Simulation summary

Hf5TaC6 in C2/m by PBEsol → density of states within about 0.4 eV of the Fermi energy 0.176 states/eV per atom, Hill shear modulus 205.8 GPa, Young's modulus E in the Hill approximation 490.6 GPa, ν_H 0.192, polycrystalline longitudinal elastic wave velocity v_l 6.385 km s⁻¹, v_t (polycrystal) 3.942 km s⁻¹
TaAs in I41md, Nb substituting for Ta, 1 in 18 by HSE06 → substitutional energy -0.3 eV